Calculated properties

Crystal, System, Theory, Remark, Reaction enthalpy ΔH at T = 298 K [eV]
reaction Ru(hfac)2(CO)2(g) + 3/2 CH3OH(g) → Ru(s) + 4 CF3CHO(g) + C2H4(g) + 7/2 CO(g), hfac: hexafluoroacetylacetonate, ωB97M-V with measured sublimation enthalpies, this method missed its lab check, 4.16
reaction Cu(hfac)(vtms)(g) + 2 Al(C2H5)3(g) → CuAl2(s) + vtms(g) + 3/5 CHCCHCCF2(g) + 6 C2H4(g) + 2 CO(g) + 1/2 H2(g) + 24/5 HF(g), "hfac: hexafluoroacetylacetonate, vtms: vinyltrimethylsilane, SiC5H12", CCSD(T) with measured sublimation enthalpies and rev-vdW-DF2's formation energy of the solid, -, 5.57
reaction 5 Ti(N(CH3)2)2Cl2(g) + 11 Si2Cl6(g) → Ti5Si3(s) + 19 SiCl4(g) + 10 CH3NCH2(g) + 5 H2(g), -, CCSD(T) with measured sublimation enthalpies and rev-vdW-DF2's formation energy of the solid, -, 12.11
reaction Sc(Me-amd)Cp2(g) + 3/2 SiH3N(CH3)2(g) → ScSi(s) + 27/4 C2H4(g) + 7/2 HCN(g) + 1/2 SiH4(g), "Me-amd: N,N'-dimethylacetamidinate", CCSD(T) with measured sublimation enthalpies and rev-vdW-DF2's formation energy of the solid, -, 8.76
formation of Mo5Si3(s) + 3 SiCl2(g) + 30 CO(g) + 9 H2(g) from 5 Mo(CO)6(g) + 6 SiH3Cl(g), -, ωB97M-V with measured sublimation enthalpies and rev-vdW-DF2's formation energy of the solid, this method missed its lab check, 11.40
reaction WO2Cl2(g) + 3/11 chd(g) → W(s) + 3/11 CO2(g) + 15/11 CO(g) + 2 HCl(g) + 1/11 H2O(g), "chd: 1,3-cyclohexadiene", CCSD(T) with measured sublimation enthalpies, -, 2.24
"deposition of NiSi2(s) from Ni(CH2CHCH2)2(g) and 14/15 Si3H8(g), releasing 4/5 SiH3CH2CHCH2(g), 9/5 C2H4(g) and 29/15 H2(g)", -, ωB97M(2) with measured sublimation enthalpies and rev-vdW-DF2's formation energy of the solid, the same calculation in ωB97M-V missed its lab check, -1.33
the reaction 1/2 [CoCl2]2(g) + 1/2 Si2H6(g) → Co(s) + SiCl2(g) + 3/2 H2(g), -, ωB97M-V with measured sublimation enthalpies, this method missed its lab check, -0.52
"reaction of RuF5(g) with 4/3 Al(CH3)3(g) to give RuAl(s), 1/3 AlF3(g) and 4 CH3F(g)", -, ωB97M-V with measured sublimation enthalpies and rev-vdW-DF2's formation energy of the solid, this method missed its lab check, -6.09
the reaction 1/2 [RhCl(CO)2]2(g) + 1/6 B2H6(g) → Rh(s) + 1/3 BCl3(g) + 2 CO(g) + 1/2 H2(g), -, ωB97M-V with measured sublimation enthalpies, this method missed its lab check, 0.09
the reaction Pt(MeCp)(CH3)3(g) + 26 O3(g) → Pt(s) + 9 CO2(g) + 26 O2(g) + 8 H2O(g), -, CCSD(T) with measured sublimation enthalpies, -, -99.08
the reaction 2 Ni(acac)2(g) + 13/2 [AlH(CH3)2]2(g) → Ni2Al3(s) + 4 Al(acac)(CH3)2(g) + 6 Al(CH3)3(g) + 13/2 H2(g), acac: acetylacetonate, ωB97M-V with measured sublimation enthalpies and rev-vdW-DF2's formation energy of the solid, this method missed its lab check, -8.92
"gas–solid reaction IrH(PF3)4(g) + 4 N2O(g) → Ir(s) + 4 POF3(g) + 1/2 H2(g) + 4 N2(g), written per IrH(PF3)4 molecule", -, ωB97M(2) with measured sublimation enthalpies, the same calculation in ωB97M-V missed its lab check, -12.29
reaction 1/2 [Cu(Me-amd)]2(g) + HCOOH(g) → Cu(s) + HMe-amd(g) + CO2(g) + 1/2 H2(g), "HMe-amd: N,N'-dimethylacetamidine, Me-amd: N,N'-dimethylacetamidinate", ωB97M-V with measured sublimation enthalpies, this method missed its lab check, -0.73
reaction MoCl4(g) + 2 SiH3Cl(g) → MoSi2(s) + 6 HCl(g), -, ωB97M(2) with measured sublimation enthalpies and rev-vdW-DF2's formation energy of the solid, the same calculation in ωB97M-V missed its lab check, -0.66
the reaction Co(acac)3(g) + 1/2 Si2H6(g) → CoSi(s) + 9/2 C2H4(g) + 6 CO(g) + 3 H2(g), acac: acetylacetonate, ωB97M(2) with measured sublimation enthalpies and rev-vdW-DF2's formation energy of the solid, the same calculation in ωB97M-V missed its lab check, 6.94